With r²SCAN on HSE06 geometries, we obtain for the Nb–vacancy complex (Nb_Zr–v_O) in monoclinic ZrO2 (P2_1/c) (charge +2, spin 1/2, on the O site with 3 Zr at a mean 2.09 Å, about C1 symmetry, nucleus: O with 3 Zr at 2.07 to 2.11 Å, 3.64 Å from the atom with the most spin) a quadrupolar coupling constant χ of oxygen-17 of -1.12 MHz and an integrated spin magnetization in the atom's Voronoi volume of 0.019 electrons.

Calculations on Al on Hf's site next to Ti on Hf's site in HfO2 (Pca21) (charge 0, spin 1/2, about C1 symmetry, nucleus: O with 1 Ti at 1.84 Å and 2 Hf at 2.23 to 2.37 Å, 2.76 Å from the atom with the most spin) with r²SCAN on HSE06 geometries (remark: a lower, rearranged state exists; the electron may be partly the host's own) yield a quadrupolar coupling constant χ of oxygen-17 of 1.85 MHz and an integrated spin magnetization in the atom's Voronoi volume of 0.040 electrons.